First-principles data

We ran r2SCAN meta-GGA on V4NiPd (Cmmm) (+1.5% biaxial strain in the (001) plane) and found that its lattice parameter a is 4.026 Å, its unit cell dimension b is 12.25 Å, its unit cell dimension c is 3.166 Å, its density is 7.845 g/cm^3, its mean nearest-neighbor separation is 2.561 Å and its minimum first-shell distance around V is 2.561 Å.

When ZrW2C (P63/mmc) is calculated with r2SCAN meta-GGA, the density of states within about 0.2 eV of the Fermi energy is 0.688 states/eV per atom.

We ran HSE06 hybrid DFT on dizirconium silicide (I4/mcm) (-0.8% biaxial strain in the (001) plane) and found that its lowest Γ-point phonon frequency excluding acoustic modes (imaginary reported as negative) is 153.4 1/cm.

When In2NSb (R3m) is calculated with HSE06 hybrid DFT, the enthalpy of formation is 0.22 eV atom⁻¹.

We ran Stillinger-Weber (force field) on CdZn4Se3Te2 (Imm2) and found that its lowest Γ-point phonon frequency excluding acoustic modes (imaginary reported as negative) is 49.78 1/cm.

When PbIrF6 (R-3) is calculated with DFT (PBEsol), the polycrystalline shear wave velocity is 1.120 km/s and the Debye temperature derived from elastic moduli is 145.7 K.

When TlZnInCl6 (P312) is calculated with PET-MAD-S 1.6 (machine-learned potential), the enthalpy of formation is -1.36 eV atom⁻¹.

We ran TM on BeCN2 (I-4m2) (+3% biaxial strain in the (001) plane) and found that its strain energy E_s is 10.04 meV/atom and its average in-plane stress (tensile positive) is 5.346 GPa.